Computed values

orthorhombic Ag5Au3Sn [Imm2]
functional: DFT-PBEsol
density of states within about 0.4 eV of the Fermi energy: 0.281 states/eV per atom
formation energy referenced to the I4/mmm phases of Ag8Sn and Au8Sn: -44.18 meV atom⁻¹

Co2AlSi2 [P-3m1], Tl substituting for Al, 1 in 6
functional: r2SCAN+SOC
density of states within about 0.4 eV of the Fermi energy: 0.325 states/eV per atom

orthorhombic Ca3InGa [Cmcm], (001) facet, d_slab = 7.9 Å
functional: vdW-DF-cx
remark: doubtful
density of states within about 0.2 eV of the Fermi energy: 0.794 states/eV per atom

monoclinic Pd5Au7 [C2/m], (100) facet, d_slab = 12.8 Å
functional: DFT-PBEsol
specific surface energy: 1.5 J m-2

tetragonal Zn5In2S8 [I-4m2], Au on the Zn site (Au_{Zn}) (site 2 of 2), on 1 of 10 sublattice sites
functional: DFT (r2SCAN)
unit cell dimension a: 7.675 angstrom
c: 11.04 angstrom
mean dopant–neighbour distance over the 4 closest atoms: 2.531 angstrom
ΔV/V (per-atom volumes): 0.271 %

orthorhombic In4Ga3P6As [Imm2]
functional: hybrid DFT (HSE06)
computed width of the largest electronic gap close to E_F: 1.563 eV
computed HOMO-LUMO energy gap ΔE_HL: 1.563 eV

orthorhombic La2Pt4SnSi3 [C222], Ga on the Si site (Ga_{Si}) (5-fold site), on 1 of 9 sublattice sites
functional: MS-PBEl
density of states within about 0.4 eV of the Fermi energy: 0.469 states/eV per atom

monoclinic Sr2Y2Au2Se3S3 [Pm]
functional: SOGGA11
enthalpy of formation: -1.5 eV atom⁻¹

hexagonal ordered Ba0.5Ca0.5As [P-6m2], (11-20) facet, d_slab = 7.1 Å
functional: rev-vdW-DF2
remark: doubtful: the cells may differ in a second way, such as a distortion that only some of them made, so their differences needn't come from the stated change
E_vac − E_F: 2.9 eV

orthorhombic SrZnGa2 [Cmcm]
functional: DFT-PBEsol
density of states within about 0.2 eV of the Fermi energy: 0.365 states/eV per atom

monoclinic Ga4TeSeS2 [Pm]
functional: mTASK
computed smallest direct gap: 2.418 eV

tetragonal Ti3CN2 [P4/nmm], (100) facet, d_slab = 6.0 Å
functional: DFT-PBEsol
specific surface energy: 3.4 J m-2

CaLa, (110) film, about 10 Å thick ({100} on the underlying cubic axes)
functional: DFT-PBEsol
unit cell dimension a: 5.254 angstrom
lattice constant b: 10.83 angstrom
mean nearest-neighbour distance: 3.570 angstrom
thickness d from the bottommost to the topmost atom: 8.075 angstrom

Ta8Nb2C7S [C2/m], middle pair
functional: hybrid DFT (HSE06)
remark: doubtful: it includes the strain energy of another functional's geometry
energy of the pair relative to the two isolated defects: 0.128 eV

hexagonal MgScNi [P-62m]
functional: hybrid DFT (HSE06)
computed energy band gap: 0.0 eV

trigonal HfTa3Mn8 [P3m1]
functional: hybrid DFT (HSE06)
remark: doubtful
enthalpy of formation: 0.3 eV atom⁻¹